A Ga atom (neighbours O at 1.85, 1.86, 1.89, 1.91 and 2.05 Å; nearest metal Ga at 2.79 Å; 2.59 Å from the defect) at interstitial H (charge +1; as a hydroxyl; nearest metals Ga at 2.3 Å, Ga at 2.6 Å, Ga at 2.8 Å, Ga at 2.8 Å and Ga at 2.8 Å) in amorphous oxide of In and Ga in the atomic ratio 1:5 was studied in LAK ΔSCF on r2SCAN geometries (remark: not checked against measurements; a learned potential made the glass; without the cell's charged background, about 0.2 eV higher per unit of positive charge), where its Ga 2p XPS binding energy shift vs. the mean over Ga atoms in the defect-free film equals 0.35 eV. Within r2SCAN on r2SCAN+rVV10 geometries, a Ti atom (in Cl3Ti; bonded to 3 Cl, and to As of the surface) of the adsorbed product of the step TiCl4 → TiCl3* + Cl* on pristine GaAs(110) (adsorbed at a surface density of 0.74 × 10¹⁴ per cm²) (remark: the product may have lower forms; less sure, as electrons probably drifted into a level that the hole pulls down) is found to have a QTAIM charge of Ti in the presence of the core hole, including the hole's charge of 1.49 e and a gain in QTAIM electron population of the adsorbate due to the core hole (exaggerates the charge transfer) of 0.92. the aqueous reaction H2O + H16Ge10 (SMILES [GeH2]1[GeH]2[GeH2][GeH]3[GeH2][GeH]1[GeH2][GeH]([GeH2]2)[GeH2]3) → H18Ge10O (SMILES [OH][GeH]1[GeH2][GeH]2[GeH2][GeH]([GeH3])[GeH2][GeH]([GeH2]1)[GeH2]2) (undissociated solutes at 1 mol L⁻¹ in pure water, no explicit solvent molecules) was studied in ωB97M-V/SMD//B3LYP-D4 (remark: checked against only a few measurements), where its Δ_rG(25 °C) equals 50.8 kJ mol⁻¹ and its electronic energy difference ΔE_el (products minus reactants) equals 29.4 kJ mol⁻¹. The reaction O-AlBr2* + NH3 → O-AlBr(NH2)* + HBr (co-reactant's ligand exchange; following O-H* + AlBr3 → O-AlBr2* + HBr; the grafted Al is bonded to one O and one OH of the surface) on low-cristobalite SiO2(101) carrying 4.9 single (Q³) SiOH groups per 100 Å² (computational cell spanning 1.63 nm^2) was studied in RPBE//r2SCAN+rVV10 (remark: not checked against measurements; includes a rearrangement of the surface), where its adsorption energy E_ads of the reactant (negative = exothermic) equals -1.05 eV. An In atom (bonded to 5 O; 2.26 Å from the defect) at an O vacancy with one H 3.6 Å away (charge -1; as H on metal; the missing O was bonded to 3 In and 1 Zn; the metals nearest to the vacant site are In at 1.7 Å, In at 2.0 Å, In at 2.3 Å, In at 3.5 Å and In at 3.9 Å) in amorphous In-Ga-Zn-O (In:Ga:Zn = 10:1:1) was studied in LAK on r2SCAN geometries (remark: such values missed their lab check, which had only other elements; a learned potential made the glass; it may ionize in a larger cell; metals trap two of the electrons, and in HSE06 such forms are almost never as stable as charge +1), where its nuclear quadrupole interaction constant C_Q(¹¹⁵In) equals 292 MHz. Within DD-PBE0 on HSE06 geometries, sulfur incorporated on the nitrogen sublattice next to cadmium incorporated on the gallium sublattice (S_{N}–Cd_{Ga}) in wurtzite GaN (charge +1, spin 1/2, about C1 symmetry, nucleus: S with 3 Ga at 2.22 to 2.24 Å and 1 Cd at 2.40 Å, part of the defect, 3.48 Å from the atom with the most spin) (remark: the isotropic part lacks core polarization) is found to have an isotropic ³³S hyperfine constant of -1.28 MHz and a dipolar part T of the ³³S hyperfine tensor (A∥ = A_iso + 2T) of 2.52 MHz. Within B3LYP-D4/C-PCM, the second transition state in the aqueous cleavage of the Si-C bond of SiF3-CH2SiH3 (a cluster model of SiC or SiCO) by OH⁻ with N(CH3)4⁺ (3 further explicit waters, etchant at 1 mol/L, its parts already together, associative path; at this point: Si-O forms, Si-C breaks and H transfer) is found to have an internuclear distance of the scissile Si–C bond to the leaving group of 2.267 Å, a magnitude of the imaginary wavenumber of 1404 cm⁻¹, a d(Si–O) of the forming bond of 1.860 Å and a forming bond–leaving group bond angle of 76 deg. Scandium incorporated on the hafnium sublattice next to niobium incorporated on the hafnium sublattice (Sc_{Hf}–Nb_{Hf}) in monoclinic HfO2 (space group P2_1/c, No. 14) (charge -1, spin 1/2, about C1 symmetry, nucleus: O with 1 Nb at 2.04 Å and 2 Hf at 2.04 to 2.14 Å, 2.04 Å from the atom with the most spin) was studied in DD-PBE0 on HSE06 geometries, where its isotropic hyperfine interaction with the oxygen-17 nucleus equals 2.30 MHz, its anisotropic ¹⁷O hyperfine coupling constant b (A∥ = a + 2b) equals -3.68 MHz, its ¹⁷O quadrupolar coupling constant C_Q equals -1.46 MHz and its Voronoi atomic spin population ρ equals 0.030 electrons. Within optB88-vdW//rev-vdW-DF2, the surface reaction AlH2(CH3)_ads → AlH(CH3)_ads + H_ads on RuAl(110), Al/Ru termination (remark: the same calculation in rev-vdW-DF2 missed its lab check; a bond is so stretched that an adsorbate may be little more than its pieces) is found to have an activation energy (E_a) relative to the adsorbed reactant state of 0.03 eV. An O atom (bonded to 2 In and 2 Zn; 2.79 Å from the defect) at an O vacancy (charge +2; the missing O was bonded to 2 Ga and 2 Zn; nearest metals Ga at 1.9 Å, Zn at 2.4 Å, Ga at 2.4 Å, Zn at 2.5 Å and Zn at 3.6 Å) in amorphous In-Ga-Zn-O (In:Ga:Zn = 2:1:3) was studied in r²SCAN (remark: not checked against measurements; a learned potential made the glass; includes a lasting rearrangement of the glass; without the cell's charged background, about 0.2 eV higher per unit of positive charge; with the core hole its sign may differ), where its initial-state O 1s core-level shift (CLS) from the mean O binding energy in the defect-free film equals -0.07 eV and its ΔE_B(O 1s, initial state) with respect to the same site in the defect-free cell equals 0.05 eV. Within PBEsol ΔSCF on r2SCAN+rVV10 geometries, an Al atom (in AlCl2; bonded to 2 Cl, and to 4 W of the surface) of the adsorbed product of the step AlCl3 → AlCl2* + Cl* on pristine tungsten (110) substrate (adsorbed at a surface density of 0.88 × 10¹⁴ per cm²) (remark: not checked against measurements; the product may have lower forms) is found to have a XPS chemical shift of Al 2p3/2 vs. Al bonded to 3 Cl in AlCl3(g) (adsorbate-free surface work function added) of -4.49 eV. N-for-O substitution with extra H near the interface of a-SiO2 capping a-InGaZnO4 (model 2) (6.4 angstroms inside the InGaZnO4 (amorphous) from interface 1) was studied in HSE (remark: one site in one model; shallow levels aren't counted; includes a wider rearrangement of the stack; a more oxidized form may be more stable; its depth differs with its charge), where its equilibrium trap charge state with E_F at E_v of a-InGaZnO4 equals 6 e and its defect charge state with the Fermi level at the conduction band edge of amorphous InGaZnO4 equals 0.00 e. the formation of 2 NH2* from N2H4* on Ru(0001) at a precoverage of 2.9 CH2CHCH2 nm⁻² (periodic surface cell of 1.02 square nanometres) was studied in harmonic transition-state theory on optB88-vdW//rev-vdW-DF2 (remark: the same calculation in rev-vdW-DF2 missed its lab check on clean surfaces' barriers), where its log10 k_fwd (s⁻¹) at 200 °C equals 9.6, its log10 k_fwd (s⁻¹) at 300 °C equals 10.2, its log10 k_fwd (s⁻¹) at 400 °C equals 10.6 and its log10 of the backward rate constant in site⁻¹ s⁻¹ at 300 °C and unit coverages equals -7.6. Within r2SCAN+rVV10, the reaction N-H* + Cu(dmap)2 → N-Cu(dmap)* + Hdmap (first ligand exchange; dmap = 1-dimethylamino-2-propoxo) on β-Si3N4(0001) surface with 6.0 NH2/nm² and 6.0 NH/nm² (1.50 nm² simulation cell) is found to have a Bader atomic charge Q(H) of the reacting atom in the transition-state structure of 0.57 e, a Bader atomic charge Q(Cu) of the reacting atom in the transition-state structure of 1.06 e and a Bader atomic charge Q(O) of the reacting atom in the transition-state structure of -1.16 e. Within r2SCAN+rVV10, one Ar atom in As2Se3 with an amorphous structure (lowest-energy interstitial site of one cell, centre 2.69 Å from the nearest pristine host atom, shortest contact with the host Ar···Se 3.35 Å, static configuration) (remark: a learned potential made the glass) is found to have a rigid-host harmonic ω_max of the guest of 120 cm⁻¹, a 2nd highest harmonic vibrational wavenumber of the guest in the rigid glass of 80 cm⁻¹ and a 3rd highest harmonic eigenfrequency of the guest with the glass immobilised of 70 cm⁻¹. A Zn atom (bonded to 4 O; 3.79 Å from the defect) at interstitial H (charge -1; as a hydroxyl; nearest metals Zn at 2.0 Å, Zn at 2.3 Å, Zn at 2.5 Å, Zn at 2.5 Å and Zn at 2.8 Å) in amorphous In-Zn oxide (In:Zn = 1:5) was studied in r²SCAN (remark: not checked against measurements; a learned potential made the glass; it may ionize in a larger cell; metals trap two of the electrons, and in HSE06 such forms are almost never as stable as charge +1; without the cell's charged background, about 0.2 eV higher per unit of positive charge; with the core hole its sign may differ), where its initial-state Zn 1s core-level shift (CLS) from the mean Zn binding energy in the defect-free film equals 0.22 eV and its ΔE_B(Zn 1s, initial state) with respect to the same site in the defect-free cell equals 0.12 eV.